{"compound": "Sn5S4Se", "space_group": "I4/mmm", "method": "DFT-LDA", "heat of formation [eV atom⁻¹]": -0.50}
{"compound": "Ti6IrAu", "space_group": "Pm-3", "method": "DFT (PBE)", "remark": "doubtful: it includes the strain energy of another functional's geometry", "heat of formation [eV atom⁻¹]": -0.45}
{"compound": "tetragonal Ca4 Se1 Te3", "space_group": "P-4m2", "method": "PET-OMAD-S (machine-learned potential)", "heat of formation [eV atom⁻¹]": -1.48}
{"compound": "orthorhombic Ba2 O6 Sc1 Ta1", "space_group": "Pmm2", "method": "DFT-LDA", "remark": "doubtful: it includes the strain energy of another functional's geometry", "heat of formation [eV atom⁻¹]": -3.51}
{"compound": "trigonal Al2 Ga1 In1 P4", "space_group": "P3m1", "system": "ordered P3m1 structure with 10% unlike-atom pairs", "method": "DFT (PBEsol)", "heat of formation [eV atom⁻¹]": -0.41}
{"compound": "hexagonal Cr1 Ge3 Sm1", "space_group": "P6_3/mmc", "method": "PET-OMat-S (machine-learned potential)", "heat of formation [eV atom⁻¹]": -0.38}
{"compound": "cubic Mg1 O2 Zn1", "space_group": "F-43m", "method": "DFT (PBEsol)", "heat of formation [eV atom⁻¹]": -2.06}
{"compound": "rutile hafnium(IV) oxide", "space_group": "P4_2/mnm", "method": "DFT (PBE)", "remark": "doubtful: it includes the strain energy of another functional's geometry", "heat of formation [eV atom⁻¹]": -3.54, "experiment": "HfO2 (monoclinic, P21/c): formation enthalpy -1144.7 kJ/mol (298 K)"}
{"compound": "Mg2SnSiSb4", "space_group": "I-4", "method": "SCAN", "remark": "doubtful: it includes the strain energy of another functional's geometry", "heat of formation [eV atom⁻¹]": -0.10}
{"compound": "orthorhombic B1 Ga1 P1 Sb1", "space_group": "Pmm2", "method": "MACE-MPA-0 (machine-learned potential)", "heat of formation [eV atom⁻¹]": 0.01}
{"compound": "cubic Lu2 Mg1 S4", "space_group": "Fd-3m", "system": "starting from the I41/amd structure", "method": "PBE+D3", "remark": "doubtful: it includes the strain energy of another functional's geometry", "heat of formation [eV atom⁻¹]": -2.01}
{"compound": "trigonal As2 Ga3 N1", "space_group": "P3m1", "method": "DFT (PBEsol)", "heat of formation [eV atom⁻¹]": -0.12}
{"compound": "Ca2ZrTiO6", "space_group": "P4mm", "method": "DFT (PBEsol)", "heat of formation [eV atom⁻¹]": -3.26}
{"compound": "hexagonal Cr1 Ta1 Te4", "space_group": "P-6m2", "method": "DFT-LDA", "remark": "doubtful: it includes the strain energy of another functional's geometry", "heat of formation [eV atom⁻¹]": -0.12}
{"compound": "hexagonal S1 Se1 Ta1", "space_group": "P-6m2", "method": "PBE+D3(BJ)", "heat of formation [eV atom⁻¹]": -0.99}
{"compound": "tetragonal Ca1 O6 Ru2 Sr1", "space_group": "P4/mmm", "method": "DFT (PBE)", "remark": "doubtful: it includes the strain energy of another functional's geometry", "heat of formation [eV atom⁻¹]": -1.73}
{"compound": "hexagonal Re1 S4 Ti1", "space_group": "P-6m2", "method": "PBE+D3(BJ)", "heat of formation [eV atom⁻¹]": -0.85}
{"compound": "trigonal Pt1 Se6 Sn1 V1", "space_group": "P3m1", "method": "DFT (r2SCAN)", "remark": "doubtful: it includes the strain energy of another functional's geometry", "heat of formation [eV atom⁻¹]": -0.53}
{"compound": "tetragonal Ag1 O6 Sc1 Zr2", "space_group": "I-42m", "method": "DFT (PBEsol)", "heat of formation [eV atom⁻¹]": -2.81}
{"compound": "tetragonal N2 Sc1 Y1", "space_group": "P4/mmm", "method": "DFT-LDA", "heat of formation [eV atom⁻¹]": -2.20}
{"compound": "InS", "space_group": "C2/m", "method": "PBE+D3(BJ)", "heat of formation [eV atom⁻¹]": -0.62, "experiment": "InS (Pnnm): formation enthalpy -33 kcal/mol, or -0.716 eV/atom (298 K)"}
{"compound": "InCuO", "space_group": "C2/m", "method": "DFT (PBE)", "heat of formation [eV atom⁻¹]": -0.43}
{"compound": "ZrMoC2", "space_group": "R-3m", "method": "DFT (PBE)", "heat of formation [eV atom⁻¹]": -0.47}
{"compound": "Sc2AlN3", "space_group": "C2/m", "method": "PET-MAD-S 1.6 (machine-learned potential)", "heat of formation [eV atom⁻¹]": -1.87}
{"compound": "tetragonal Hg6 S1 Te5", "space_group": "P-4m2", "method": "DFT-LDA", "remark": "doubtful: it includes the strain energy of another functional's geometry", "heat of formation [eV atom⁻¹]": -0.15}
{"compound": "triclinic Fe4 O8 Si1", "space_group": "P-1", "method": "PBE+U", "heat of formation [eV atom⁻¹]": -1.95}
{"compound": "orthorhombic Hf2 Nb1 Si4 Zr1", "space_group": "Pmm2", "method": "PET-MAD-S 1.6 (machine-learned potential)", "heat of formation [eV atom⁻¹]": -0.46}
{"compound": "orthorhombic caustic soda", "space_group": "Pbcm", "method": "MACE-MPA-0 (machine-learned potential)", "heat of formation [eV atom⁻¹]": -1.44, "experiment": "NaOH (rhombic, Cmcm): formation enthalpy -425 kJ/mol (298 K)"}
{"compound": "orthorhombic Co2 Ni1 Pt1", "space_group": "Cmmm", "method": "DFT-LDA", "remark": "doubtful: it includes the strain energy of another functional's geometry", "heat of formation [eV atom⁻¹]": 0.07}
{"compound": "NaLiSc2Te4", "space_group": "P4/mmm", "method": "DFT (PBE)", "heat of formation [eV atom⁻¹]": -1.04}
{"compound": "monoclinic Co1 Na2 Ni1 O3", "space_group": "C2/c", "method": "PBE+U", "heat of formation [eV atom⁻¹]": -1.35}
{"compound": "hexagonal B1 Ga1 N2", "space_group": "P-62m", "method": "DFT (r2SCAN)", "remark": "doubtful: it includes the strain energy of another functional's geometry", "heat of formation [eV atom⁻¹]": -0.54}